DFT results

[r2SCAN + dilute-defect thermodynamics] cubic Al₃Li (Pm3̄m), Li antisite on the Al site (remark: not checked against measurements): effective defect formation energy E_f,eff from the local Arrhenius slope of concentration at 300 °C, stoichiometric compound = 0.28 eV, effective defect formation energy E_f,eff from the local Arrhenius slope of concentration at 300 °C, off-stoichiometric with 0.2 at.% excess Al = 0.38 eV, effective defect formation energy E_f,eff from the local Arrhenius slope of concentration at 300 °C, off-stoichiometric with 0.2 at.% excess Li = 0.17 eV
[RPBE + dilute-defect thermodynamics] Al2Lu (Fd-3m), Al on Lu's site (remark: not checked against measurements): effective defect formation energy E_f,eff from the local Arrhenius slope of concentration at 300 °C, stoichiometric compound = 1.46 eV, effective defect formation energy E_f,eff from the local Arrhenius slope of concentration at 300 °C, off-stoichiometric with 0.2 at.% excess Al = 0.00 eV, effective defect formation energy E_f,eff from the local Arrhenius slope of concentration at 300 °C, off-stoichiometric with 0.2 at.% excess Lu = 2.91 eV
[RPBE + dilute-defect thermodynamics] Al2Ti (Cmmm), Ti on Al's site, site of multiplicity 2 and symmetry mmm, lowest such form found, with the a axis shorter than b (remark: not checked against measurements): effective defect formation energy E_f,eff from the local Arrhenius slope of concentration at 300 °C, stoichiometric compound = 1.06 eV, effective defect formation energy E_f,eff from the local Arrhenius slope of concentration at 300 °C, off-stoichiometric with 0.2 at.% excess Al = 2.13 eV, effective defect formation energy E_f,eff from the local Arrhenius slope of concentration at 300 °C, off-stoichiometric with 0.2 at.% excess Ti = -0.01 eV
[RPBE + dilute-defect thermodynamics] orthorhombic yttrium monosilicide (Cmcm), Y self-interstitial, lowest-energy non-dumbbell interstitial found, in an open site (remark: not checked against measurements): effective defect formation energy E_f,eff from the local Arrhenius slope of concentration at 300 °C, stoichiometric compound = 6.42 eV, effective defect formation energy E_f,eff from the local Arrhenius slope of concentration at 300 °C, off-stoichiometric with 0.2 at.% excess Si = 7.68 eV, effective defect formation energy E_f,eff from the local Arrhenius slope of concentration at 300 °C, off-stoichiometric with 0.2 at.% excess Y = 4.50 eV
[PBEsol + dilute-defect thermodynamics] cubic ruthenium monosilicide (Pm3̄m), vacant Ru site (remark: the same calculation in r2SCAN missed its lab check on diffusion in compounds): effective defect formation energy E_f,eff from the local Arrhenius slope of concentration at 300 °C, stoichiometric compound = 0.84 eV, effective defect formation energy E_f,eff from the local Arrhenius slope of concentration at 300 °C, off-stoichiometric with 0.2 at.% excess Ru = 1.68 eV, effective defect formation energy E_f,eff from the local Arrhenius slope of concentration at 300 °C, off-stoichiometric with 0.2 at.% excess Si = 0.00 eV
[RPBE + dilute-defect thermodynamics] Al5Mo (R-3c), Mo on Al's site, site of multiplicity 12 and symmetry 3. (remark: not checked against measurements): effective defect formation energy E_f,eff from the local Arrhenius slope of concentration at 300 °C, stoichiometric compound = 2.21 eV, effective defect formation energy E_f,eff from the local Arrhenius slope of concentration at 300 °C, off-stoichiometric with 0.2 at.% excess Al = 2.99 eV, effective defect formation energy E_f,eff from the local Arrhenius slope of concentration at 300 °C, off-stoichiometric with 0.2 at.% excess Mo = 0.00 eV
[PBEsol + dilute-defect thermodynamics] orthorhombic rhodium silicide (Pnma), Rh antisite on the Si site (remark: not checked against measurements): effective defect formation energy E_f,eff from the local Arrhenius slope of concentration at 300 °C, stoichiometric compound = 3.03 eV, effective defect formation energy E_f,eff from the local Arrhenius slope of concentration at 300 °C, off-stoichiometric with 0.2 at.% excess Rh = 0.00 eV, effective defect formation energy E_f,eff from the local Arrhenius slope of concentration at 300 °C, off-stoichiometric with 0.2 at.% excess Si = 6.03 eV
[RPBE + dilute-defect thermodynamics] cubic purple plague (Fm3̄m), Au self-interstitial, lowest-energy non-dumbbell interstitial found, in an open site (remark: not checked against measurements): effective defect formation energy E_f,eff from the local Arrhenius slope of concentration at 300 °C, stoichiometric compound = 1.30 eV, effective defect formation energy E_f,eff from the local Arrhenius slope of concentration at 300 °C, off-stoichiometric with 0.2 at.% excess Al = 2.08 eV, effective defect formation energy E_f,eff from the local Arrhenius slope of concentration at 300 °C, off-stoichiometric with 0.2 at.% excess Au = 0.53 eV
[r2SCAN + dilute-defect thermodynamics] rhombohedral calcium disilicide (R3̄m), vacant Ca site (remark: this method missed its lab check on diffusion in compounds): effective defect formation energy E_f,eff from the local Arrhenius slope of concentration at 300 °C, stoichiometric compound = 0.99 eV, effective defect formation energy E_f,eff from the local Arrhenius slope of concentration at 300 °C, off-stoichiometric with 0.2 at.% excess Ca = 2.96 eV, effective defect formation energy E_f,eff from the local Arrhenius slope of concentration at 300 °C, off-stoichiometric with 0.2 at.% excess Si = 0.00 eV
[r2SCAN + dilute-defect thermodynamics] cubic Al₂La (Fd3̄m), La self-interstitial, lowest-energy non-dumbbell interstitial found, in an open site (remark: not checked against measurements): effective defect formation energy E_f,eff from the local Arrhenius slope of concentration at 300 °C, stoichiometric compound = 6.01 eV, effective defect formation energy E_f,eff from the local Arrhenius slope of concentration at 300 °C, off-stoichiometric with 0.2 at.% excess Al = 7.16 eV, effective defect formation energy E_f,eff from the local Arrhenius slope of concentration at 300 °C, off-stoichiometric with 0.2 at.% excess La = 4.61 eV
[r2SCAN + dilute-defect thermodynamics] tetragonal Ru₂Al₃ (I4/mmm), Ru antisite on the Al site, Wyckoff multiplicity 4, site symmetry 4mm (remark: not checked against measurements; uses lower magnetic states in which it wasn't relaxed): effective defect formation energy E_f,eff from the local Arrhenius slope of concentration at 300 °C, stoichiometric compound = 2.06 eV, effective defect formation energy E_f,eff from the local Arrhenius slope of concentration at 300 °C, off-stoichiometric with 0.2 at.% excess Al = 3.90 eV, effective defect formation energy E_f,eff from the local Arrhenius slope of concentration at 300 °C, off-stoichiometric with 0.2 at.% excess Ru = 0.21 eV
[r2SCAN + dilute-defect thermodynamics] cubic Al₂Sc (Fd3̄m), Al self-interstitial, Al-Al dumbbell on the Al site, approximately along ⟨01-1⟩ (remark: not checked against measurements): effective defect formation energy E_f,eff from the local Arrhenius slope of concentration at 300 °C, stoichiometric compound = 4.10 eV, effective defect formation energy E_f,eff from the local Arrhenius slope of concentration at 300 °C, off-stoichiometric with 0.2 at.% excess Al = 3.57 eV, effective defect formation energy E_f,eff from the local Arrhenius slope of concentration at 300 °C, off-stoichiometric with 0.2 at.% excess Sc = 4.63 eV
[RPBE + dilute-defect thermodynamics] orthorhombic titanium disilicide (Cmcm), Si self-interstitial, lowest-energy non-dumbbell interstitial found, in an open site (remark: not checked against measurements): effective defect formation energy E_f,eff from the local Arrhenius slope of concentration at 300 °C, stoichiometric compound = 4.03 eV, effective defect formation energy E_f,eff from the local Arrhenius slope of concentration at 300 °C, off-stoichiometric with 0.2 at.% excess Si = 3.63 eV, effective defect formation energy E_f,eff from the local Arrhenius slope of concentration at 300 °C, off-stoichiometric with 0.2 at.% excess Ti = 4.80 eV
[r2SCAN + dilute-defect thermodynamics] W5Si3 (I4/mcm), interstitial W, in an open site, not as a dumbbell, lowest such form found (remark: not checked against measurements): effective defect formation energy E_f,eff from the local Arrhenius slope of concentration at 300 °C, stoichiometric compound = 5.99 eV, effective defect formation energy E_f,eff from the local Arrhenius slope of concentration at 300 °C, off-stoichiometric with 0.2 at.% excess Si = 6.49 eV, effective defect formation energy E_f,eff from the local Arrhenius slope of concentration at 300 °C, off-stoichiometric with 0.2 at.% excess W = 5.80 eV
[PBEsol + dilute-defect thermodynamics] monoclinic CuAl (C2/m), Cu self-interstitial, non-split, open-site interstitial, lowest E_f of those found, lattice angle β of 125° (remark: not checked against measurements): effective defect formation energy E_f,eff from the local Arrhenius slope of concentration at 300 °C, stoichiometric compound = 0.54 eV, effective defect formation energy E_f,eff from the local Arrhenius slope of concentration at 300 °C, off-stoichiometric with 0.2 at.% excess Al = 0.83 eV, effective defect formation energy E_f,eff from the local Arrhenius slope of concentration at 300 °C, off-stoichiometric with 0.2 at.% excess Cu = 0.34 eV
[r2SCAN + dilute-defect thermodynamics] ScSi (Cmcm), interstitial Si, in an open site, not as a dumbbell, lowest such form found (remark: not checked against measurements): effective defect formation energy E_f,eff from the local Arrhenius slope of concentration at 300 °C, stoichiometric compound = 3.33 eV, effective defect formation energy E_f,eff from the local Arrhenius slope of concentration at 300 °C, off-stoichiometric with 0.2 at.% excess Sc = 5.45 eV, effective defect formation energy E_f,eff from the local Arrhenius slope of concentration at 300 °C, off-stoichiometric with 0.2 at.% excess Si = 1.84 eV
[PBEsol + dilute-defect thermodynamics] cubic ScAl (Pm3̄m), Al self-interstitial, Al-Al dumbbell on the Al site, approximately along ⟨-111⟩ (remark: not checked against measurements): effective defect formation energy E_f,eff from the local Arrhenius slope of concentration at 300 °C, stoichiometric compound = 3.22 eV, effective defect formation energy E_f,eff from the local Arrhenius slope of concentration at 300 °C, off-stoichiometric with 0.2 at.% excess Al = 2.72 eV, effective defect formation energy E_f,eff from the local Arrhenius slope of concentration at 300 °C, off-stoichiometric with 0.2 at.% excess Sc = 3.69 eV
[RPBE + dilute-defect thermodynamics] orthorhombic ZrAl (Cmcm), Al antisite on the Zr site (remark: not checked against measurements): effective defect formation energy E_f,eff from the local Arrhenius slope of concentration at 300 °C, stoichiometric compound = 1.21 eV, effective defect formation energy E_f,eff from the local Arrhenius slope of concentration at 300 °C, off-stoichiometric with 0.2 at.% excess Al = 0.00 eV, effective defect formation energy E_f,eff from the local Arrhenius slope of concentration at 300 °C, off-stoichiometric with 0.2 at.% excess Zr = 2.42 eV
[r2SCAN + dilute-defect thermodynamics] cubic Zr₃Al (Pm3̄m), Zr antisite on the Al site (remark: not checked against measurements): effective defect formation energy E_f,eff from the local Arrhenius slope of concentration at 300 °C, stoichiometric compound = 0.86 eV, effective defect formation energy E_f,eff from the local Arrhenius slope of concentration at 300 °C, off-stoichiometric with 0.2 at.% excess Al = 1.72 eV, effective defect formation energy E_f,eff from the local Arrhenius slope of concentration at 300 °C, off-stoichiometric with 0.2 at.% excess Zr = 0.00 eV
[r2SCAN + dilute-defect thermodynamics] cubic zirconium trialuminide (Pm3̄m), Al self-interstitial, Al-Al dumbbell on the Al site, approximately along ⟨001⟩ (remark: not checked against measurements): effective defect formation energy E_f,eff from the local Arrhenius slope of concentration at 300 °C, stoichiometric compound = 3.38 eV, effective defect formation energy E_f,eff from the local Arrhenius slope of concentration at 300 °C, off-stoichiometric with 0.2 at.% excess Al = 3.16 eV, effective defect formation energy E_f,eff from the local Arrhenius slope of concentration at 300 °C, off-stoichiometric with 0.2 at.% excess Zr = 3.65 eV
[RPBE + dilute-defect thermodynamics] ZrSi (Cmcm), Si vacancy (remark: the same calculation in r2SCAN missed its lab check on diffusion in compounds): effective defect formation energy E_f,eff from the local Arrhenius slope of concentration at 300 °C, stoichiometric compound = 2.10 eV, effective defect formation energy E_f,eff from the local Arrhenius slope of concentration at 300 °C, off-stoichiometric with 0.2 at.% excess Si = 3.54 eV, effective defect formation energy E_f,eff from the local Arrhenius slope of concentration at 300 °C, off-stoichiometric with 0.2 at.% excess Zr = 0.00 eV
[RPBE + dilute-defect thermodynamics] cubic Al₂Y (Fd3̄m), vacant Al site (remark: the same calculation in r2SCAN missed its lab check on diffusion in compounds): effective defect formation energy E_f,eff from the local Arrhenius slope of concentration at 300 °C, stoichiometric compound = 1.53 eV, effective defect formation energy E_f,eff from the local Arrhenius slope of concentration at 300 °C, off-stoichiometric with 0.2 at.% excess Al = 2.07 eV, effective defect formation energy E_f,eff from the local Arrhenius slope of concentration at 300 °C, off-stoichiometric with 0.2 at.% excess Y = 0.95 eV
[r2SCAN + dilute-defect thermodynamics] Zr4Al3 (P6/mmm), Al on Zr's site, site of multiplicity 2 and symmetry 6mm (remark: not checked against measurements; uses lower magnetic states in which it wasn't relaxed): effective defect formation energy E_f,eff from the local Arrhenius slope of concentration at 300 °C, stoichiometric compound = 1.67 eV, effective defect formation energy E_f,eff from the local Arrhenius slope of concentration at 300 °C, off-stoichiometric with 0.2 at.% excess Al = 0.07 eV, effective defect formation energy E_f,eff from the local Arrhenius slope of concentration at 300 °C, off-stoichiometric with 0.2 at.% excess Zr = 3.26 eV
[PBEsol + dilute-defect thermodynamics] tetragonal Os₂Al₃ (I4/mmm), vacant Al site, Wyckoff site of multiplicity 2 (4/mmm) (remark: the same calculation in r2SCAN missed its lab check on diffusion in compounds; uses lower magnetic states in which it wasn't relaxed): effective defect formation energy E_f,eff from the local Arrhenius slope of concentration at 300 °C, stoichiometric compound = 3.80 eV, effective defect formation energy E_f,eff from the local Arrhenius slope of concentration at 300 °C, off-stoichiometric with 0.2 at.% excess Al = 4.35 eV, effective defect formation energy E_f,eff from the local Arrhenius slope of concentration at 300 °C, off-stoichiometric with 0.2 at.% excess Os = 3.26 eV
[r2SCAN + dilute-defect thermodynamics] cubic trinickel silicide (Pm3̄m), Si self-interstitial, Si-Ni dumbbell on the Ni site, approximately along ⟨100⟩ (remark: not checked against measurements; uses lower magnetic states in which it wasn't relaxed): effective defect formation energy E_f,eff from the local Arrhenius slope of concentration at 300 °C, stoichiometric compound = 4.31 eV, effective defect formation energy E_f,eff from the local Arrhenius slope of concentration at 300 °C, off-stoichiometric with 0.2 at.% excess Ni = 5.05 eV, effective defect formation energy E_f,eff from the local Arrhenius slope of concentration at 300 °C, off-stoichiometric with 0.2 at.% excess Si = 3.56 eV
[PBEsol + dilute-defect thermodynamics] trigonal Pd₂Al₃ (P3̄m1), Pd self-interstitial, lowest-energy non-dumbbell interstitial found, in an open site (remark: not checked against measurements): effective defect formation energy E_f,eff from the local Arrhenius slope of concentration at 300 °C, stoichiometric compound = 0.48 eV, effective defect formation energy E_f,eff from the local Arrhenius slope of concentration at 300 °C, off-stoichiometric with 0.2 at.% excess Al = 0.85 eV, effective defect formation energy E_f,eff from the local Arrhenius slope of concentration at 300 °C, off-stoichiometric with 0.2 at.% excess Pd = 0.01 eV
[RPBE + dilute-defect thermodynamics] tetragonal diplatinum silicide (I4/mmm), Si self-interstitial, lowest-energy non-dumbbell interstitial found, in an open site (remark: not checked against measurements): effective defect formation energy E_f,eff from the local Arrhenius slope of concentration at 300 °C, stoichiometric compound = 2.77 eV, effective defect formation energy E_f,eff from the local Arrhenius slope of concentration at 300 °C, off-stoichiometric with 0.2 at.% excess Pt = 3.81 eV, effective defect formation energy E_f,eff from the local Arrhenius slope of concentration at 300 °C, off-stoichiometric with 0.2 at.% excess Si = 1.00 eV
[r2SCAN + dilute-defect thermodynamics] Al3Nb (I4/mmm), Al vacancy, site of multiplicity 2 and symmetry 4/mmm, D022 structure (remark: this method missed its lab check on diffusion in compounds): effective defect formation energy E_f,eff from the local Arrhenius slope of concentration at 300 °C, stoichiometric compound = 2.08 eV, effective defect formation energy E_f,eff from the local Arrhenius slope of concentration at 300 °C, off-stoichiometric with 0.2 at.% excess Al = 2.70 eV, effective defect formation energy E_f,eff from the local Arrhenius slope of concentration at 300 °C, off-stoichiometric with 0.2 at.% excess Nb = 1.61 eV
[RPBE + dilute-defect thermodynamics] orthorhombic zirconium disilicide (Cmcm), vacant Zr site (remark: the same calculation in r2SCAN missed its lab check on diffusion in compounds): effective defect formation energy E_f,eff from the local Arrhenius slope of concentration at 300 °C, stoichiometric compound = 1.02 eV, effective defect formation energy E_f,eff from the local Arrhenius slope of concentration at 300 °C, off-stoichiometric with 0.2 at.% excess Si = -0.01 eV, effective defect formation energy E_f,eff from the local Arrhenius slope of concentration at 300 °C, off-stoichiometric with 0.2 at.% excess Zr = 3.05 eV
[RPBE + dilute-defect thermodynamics] trigonal Ni₂Al₃ (P3̄m1), Ni antisite on the Al site, Wyckoff site with 2 equivalent positions per conventional cell, oriented site-symmetry symbol 3m. (remark: not checked against measurements): effective defect formation energy E_f,eff from the local Arrhenius slope of concentration at 300 °C, stoichiometric compound = 2.28 eV, effective defect formation energy E_f,eff from the local Arrhenius slope of concentration at 300 °C, off-stoichiometric with 0.2 at.% excess Al = 2.80 eV, effective defect formation energy E_f,eff from the local Arrhenius slope of concentration at 300 °C, off-stoichiometric with 0.2 at.% excess Ni = 1.41 eV
[RPBE + dilute-defect thermodynamics] orthorhombic hafnium disilicide (Cmcm), Hf self-interstitial, lowest-energy non-dumbbell interstitial found, in an open site (remark: not checked against measurements): effective defect formation energy E_f,eff from the local Arrhenius slope of concentration at 300 °C, stoichiometric compound = 5.76 eV, effective defect formation energy E_f,eff from the local Arrhenius slope of concentration at 300 °C, off-stoichiometric with 0.2 at.% excess Hf = 4.62 eV, effective defect formation energy E_f,eff from the local Arrhenius slope of concentration at 300 °C, off-stoichiometric with 0.2 at.% excess Si = 6.32 eV
[RPBE + dilute-defect thermodynamics] orthorhombic Cu₃Al (Pmmn), Cu self-interstitial, hollow-site interstitial rather than dumbbell, minimum-energy such site found, lattice a < b (remark: not checked against measurements): effective defect formation energy E_f,eff from the local Arrhenius slope of concentration at 300 °C, stoichiometric compound = 2.84 eV, effective defect formation energy E_f,eff from the local Arrhenius slope of concentration at 300 °C, off-stoichiometric with 0.2 at.% excess Al = 2.91 eV, effective defect formation energy E_f,eff from the local Arrhenius slope of concentration at 300 °C, off-stoichiometric with 0.2 at.% excess Cu = 2.78 eV